compound & system & theory & d$_{min}$(Mo_ads-Mo_surf) [Å] & Mo-F bond length of the adsorbed species [Å] \\
\hline
MoF on Mo(110) with 8.0 preadsorbed N atoms per nm² & simulation cell of 1.12 nm² in the surface plane & rev-vdW-DF2 & 2.68 & 1.88 \\